WHgO₄ (space group C2/c); r²SCAN; isochoric specific heat capacity (298 K): 0.254 J/g·K
Pd₂GeO₆ (space group C2/m); r2SCAN+rVV10; mean on-site interatomic force constant (IFC) for Pd: 647 N/m; mean on-site interatomic force constant (IFC) for Ge: 364 N/m; mean on-site interatomic force constant (IFC) for O: 258 N/m